With HSE, we obtain for the vacancy neighboring the vacancy in diamond (C) (total spin moment of 1 μB in the -1 charge state and 0 μB in the -2 charge state) (remark: the spin is unsure; may be a broken-symmetry spin state; such values missed their lab check) a relaxation energy (charge -1, from the geometry of charge -2) of 0.08 eV, a Huang Rhys factor (charge -1, from the geometry of charge -2) of 1.1, an effective phonon energy (charge -1, along the -1/-2 configuration coordinate) of 79 meV, a relaxation energy (charge -2, from the geometry of charge -1) of 0.08 eV, a Huang Rhys factor (charge -2, from the geometry of charge -1) of 1.0 and an effective phonon energy (charge -2, along the -1/-2 configuration coordinate) of 77 meV.